GGA-PBE predicts that PtAuSn₂ [P3̄m1] has a K_0 of 94 GPa.
PET-OMat-S (machine-learned potential) predicts that Sc5N3P2 [R-3m] has a K_0 of 147 GPa.